crystal; system; functional; remark; result
adlayer of dmpd on Ru(0001); 1.59 nm² cell, dmpd: 2,4-dimethylpentadienyl; r2SCAN+rVV10//rev-vdW-DF2; not checked against measurements; "mean formation energy per adsorbate (0.6 per nm², against CH4(g) and H2(g)) 4.29 eV; mean formation energy per adsorbate (1.3 per nm², against CH4(g) and H2(g)) 4.48 eV; mean formation energy per adsorbate (1.9 per nm², against CH4(g) and H2(g)) 4.61 eV; mean formation energy per adsorbate (2.5 per nm², against CH4(g) and H2(g)) 5.05 eV; mean formation energy per adsorbate (3.8 per nm², against CH4(g) and H2(g)) 6.28 eV"
γ-TiAl(110) (Al-terminated) with an atomic N adlayer; 1.37 nm² cell; r2SCAN+rVV10//rev-vdW-DF2; "not checked against measurements; the surface itself rearranges; lies above a mixture of thinner and denser layers in rev-vdW-DF2; the slab's lower magnetic state isn't used"; "mean formation energy per adsorbate (6.6 per nm², against N2(g)) -1.83 eV; mean formation energy per adsorbate (8.8 per nm², against N2(g)) -1.77 eV"
Cp-covered Si-terminated TaSi2(10-12); 2.04 nm² cell; optB88-vdW//rev-vdW-DF2; "not checked against measurements; the surface itself rearranges"; mean formation energy per adsorbate (5.4 per nm², against CH4(g) and H2(g)) 5.89 eV
Si-terminated (210) surface of TiSi (indexed with b < c < a) with a layer of adsorbed O atoms; 0.97 nm² cell; optB88-vdW//rev-vdW-DF2; "not checked against measurements; the surface itself rearranges; at best metastable in rev-vdW-DF2; lies above a mixture of thinner and denser layers in rev-vdW-DF2; may be far too high, as forms that rebuild the surface were set aside"; mean formation energy per adsorbate (17.4 per nm², against O2(g)) -3.82 eV
an adlayer of atomic O on Co/Si-terminated CoSi2(110); 1.21 nm² cell; rev-vdW-DF2; "not checked against measurements; the surface itself rearranges; at best metastable in rev-vdW-DF2; may be far too high, as forms that rebuild the surface were set aside"; mean formation energy per adsorbate (17.3 per nm², against O2(g)) -3.39 eV
CH3O adlayer on the Si-terminated Mo5Si3 (110) facet; 1.01 nm² cell; optB88-vdW//rev-vdW-DF2; not checked against measurements; "mean formation energy per adsorbate (1.0 per nm², against CH4(g), H2O(g) and H2(g)) -0.21 eV; mean formation energy per adsorbate (2.0 per nm², against CH4(g), H2O(g) and H2(g)) -0.19 eV; mean formation energy per adsorbate (3.0 per nm², against CH4(g), H2O(g) and H2(g)) -0.16 eV; mean formation energy per adsorbate (6.0 per nm², against CH4(g), H2O(g) and H2(g)) -0.02 eV; mean formation energy per adsorbate (8.0 per nm², against CH4(g), H2O(g) and H2(g)) 0.08 eV; mean formation energy per adsorbate (9.0 per nm², against CH4(g), H2O(g) and H2(g)) 0.17 eV"
adsorption layer of NH2 on the (210) facet of HfSi (silicon termination, cell edges b < c < a); 1.07 nm² cell; rev-vdW-DF2; "not checked against measurements; the surface itself rearranges"; mean formation energy per adsorbate (9.4 per nm², against NH3(g) and H2(g)) -0.58 eV
Al(CH3) adsorbed on Ir(211); 1.09 nm² cell; optB88-vdW//rev-vdW-DF2; not checked against measurements; "mean formation energy per adsorbate (9.1 per nm², against Al(s), CH4(g) and H2(g)) -1.73 eV; mean formation energy per adsorbate (11.0 per nm², against Al(s), CH4(g) and H2(g)) -1.38 eV"
SiCl adlayer/C49-TiSi2(021) (Si-terminated, a < c < b); 1.36 nm² cell; r2SCAN+rVV10//rev-vdW-DF2; not checked against measurements; "mean formation energy per adsorbate (0.7 per nm², against SiH4(g), HCl(g) and H2(g)) -1.58 eV; mean formation energy per adsorbate (3.7 per nm², against SiH4(g), HCl(g) and H2(g)) -1.38 eV; mean formation energy per adsorbate (7.4 per nm², against SiH4(g), HCl(g) and H2(g)) -1.30 eV; mean formation energy per adsorbate (8.8 per nm², against SiH4(g), HCl(g) and H2(g)) -1.12 eV; mean formation energy per adsorbate (11.1 per nm², against SiH4(g), HCl(g) and H2(g)) -0.90 eV"
an adlayer of NH2 on N/Ti-terminated TiN(100); 1.07 nm² cell; r2SCAN+rVV10//rev-vdW-DF2; not checked against measurements; mean formation energy per adsorbate (12.1 per nm², against NH3(g) and H2(g)) -0.38 eV
O adatom overlayer on Al/Co-terminated CoAl(110); 0.91 nm² cell; optB88-vdW//rev-vdW-DF2; "not checked against measurements; the surface itself rearranges; the program warned about an electronic state"; mean formation energy per adsorbate (13.2 per nm², against O2(g)) -3.42 eV
CH3O* on Ni/Si-terminated NiSi(111); 1.16 nm² cell; rev-vdW-DF2; "not checked against measurements; the surface itself rearranges"; mean formation energy per adsorbate (8.6 per nm², against CH4(g), H2O(g) and H2(g)) 0.18 eV
an adlayer of atomic H on Al/Sc-terminated Al3Sc(111); 1.16 nm² cell; r2SCAN+rVV10//rev-vdW-DF2; "not checked against measurements; the surface itself rearranges; at best metastable in rev-vdW-DF2"; mean formation energy per adsorbate (20.7 per nm², against H2(g)) -0.11 eV
adsorbed CHC on Si-terminated IrSi(011), with lattice axes ordered b < a < c; 1.57 nm² cell; rev-vdW-DF2; "not checked against measurements; lies above a mixture of thinner and denser layers in rev-vdW-DF2"; mean formation energy per adsorbate (8.9 per nm², against CH4(g) and H2(g)) 3.78 eV
layer of Al adatoms on the Al-terminated (100) surface of NiAl; 1.0 nm² cell; rev-vdW-DF2; not checked against measurements; mean formation energy per adsorbate (16.1 per nm², against Al(s)) -0.13 eV
N,N'-dimethylacetamidinate adsorbates on the Co/Si-terminated CoSi(100) surface; 1.56 nm² cell, Me-amd: N,N'-dimethylacetamidinate; r2SCAN+rVV10//rev-vdW-DF2; "not checked against measurements; a forced packing, past saturation; the slab's lower magnetic state isn't used"; mean formation energy per adsorbate (5.1 per nm², against CH4(g), NH3(g) and H2(g)) 4.92 eV
N(CH3)2 adlayer on the Al-terminated Al3Ta (110) facet; 1.4 nm² cell; rev-vdW-DF2; "not checked against measurements; lies above a mixture of thinner and denser layers in rev-vdW-DF2"; mean formation energy per adsorbate (5.0 per nm², against CH4(g), NH3(g) and H2(g)) 1.15 eV
an adlayer of SiH3 on Si-terminated PtSi(011) (axes b < a < c); 1.58 nm² cell; optB88-vdW//rev-vdW-DF2; not checked against measurements; "mean formation energy per adsorbate (7.6 per nm², against SiH4(g) and H2(g)) -0.50 eV; mean formation energy per adsorbate (8.9 per nm², against SiH4(g) and H2(g)) -0.23 eV; mean formation energy per adsorbate (10.1 per nm², against SiH4(g) and H2(g)) 0.01 eV"
an adlayer of SiF on Mo(111); 1.2 nm² cell; RPBE//rev-vdW-DF2; -; "mean formation energy per adsorbate (0.8 per nm², against HF(g), SiH4(g) and H2(g)) -2.49 eV; mean formation energy per adsorbate (2.5 per nm², against HF(g), SiH4(g) and H2(g)) -2.40 eV; mean formation energy per adsorbate (5.8 per nm², against HF(g), SiH4(g) and H2(g)) -2.37 eV; mean formation energy per adsorbate (8.3 per nm², against HF(g), SiH4(g) and H2(g)) -2.24 eV; mean formation energy per adsorbate (10.0 per nm², against HF(g), SiH4(g) and H2(g)) -2.08 eV; mean formation energy per adsorbate (11.6 per nm², against HF(g), SiH4(g) and H2(g)) -1.91 eV"
layer of C atoms adsorbed on Sc/Si-terminated ScSi(010) (lattice constants c < a < b); 1.16 nm² cell; rev-vdW-DF2; "not checked against measurements; the surface itself rearranges; lies above a mixture of thinner and denser layers in rev-vdW-DF2"; "mean formation energy per adsorbate (6.9 per nm², against CH4(g) and H2(g)) 2.18 eV; mean formation energy per adsorbate (8.6 per nm², against CH4(g) and H2(g)) 2.10 eV"
CHC adsorbed on Cu(111); 0.9 nm² cell; r2SCAN+rVV10//rev-vdW-DF2; -; "mean formation energy per adsorbate (1.1 per nm², against CH4(g) and H2(g)) 3.89 eV; mean formation energy per adsorbate (4.4 per nm², against CH4(g) and H2(g)) 3.97 eV; mean formation energy per adsorbate (5.5 per nm², against CH4(g) and H2(g)) 4.08 eV; mean formation energy per adsorbate (6.7 per nm², against CH4(g) and H2(g)) 4.17 eV; mean formation energy per adsorbate (7.8 per nm², against CH4(g) and H2(g)) 4.24 eV; mean formation energy per adsorbate (8.9 per nm², against CH4(g) and H2(g)) 4.40 eV"
an adlayer of SiH3 on Si-terminated tetragonal MoSi2(112); 1.24 nm² cell; RPBE//rev-vdW-DF2; not checked against measurements; "mean formation energy per adsorbate (0.8 per nm², against SiH4(g) and H2(g)) -0.51 eV; mean formation energy per adsorbate (2.4 per nm², against SiH4(g) and H2(g)) -0.44 eV; mean formation energy per adsorbate (3.2 per nm², against SiH4(g) and H2(g)) -0.41 eV; mean formation energy per adsorbate (4.8 per nm², against SiH4(g) and H2(g)) -0.28 eV; mean formation energy per adsorbate (5.6 per nm², against SiH4(g) and H2(g)) -0.13 eV; mean formation energy per adsorbate (6.5 per nm², against SiH4(g) and H2(g)) 0.02 eV"
BH adsorbed on Pt(111); 1.29 nm² cell; rev-vdW-DF2; -; mean formation energy per adsorbate (14.8 per nm², against BH3(g) and H2(g)) -1.72 eV
an adlayer of atomic F on N-terminated ε-TaN(10-11); 1.12 nm² cell; RPBE//rev-vdW-DF2; "not checked against measurements; the surface itself rearranges; at best metastable in rev-vdW-DF2; may be far too high, as forms that rebuild the surface were set aside"; mean formation energy per adsorbate (19.7 per nm², against F2(g)) -2.89 eV